Simulation summary

When Cu₂F₅ (space group C2/c, #15) is calculated with r2SCAN and HSE06, the highest polar longitudinal frequency is 633 cm-1.